First-principles data

r²SCAN gives triclinic Mn3Fe6Co2Ni4 (space group P-1, triclinic) a density of electronic states g(E) within roughly 0.4 eV on either side of the Fermi level of 0.790 states/eV per atom, a DOS spin polarization near EF of -55.49 % and a maximum spin magnetic moment on a single atom of 3.401 μB. GGA-PBEsol gives monoclinic NaCrHfTe4 (space group Cm, monoclinic) (NM calculation) a theoretical E_gap of 0.00 eV.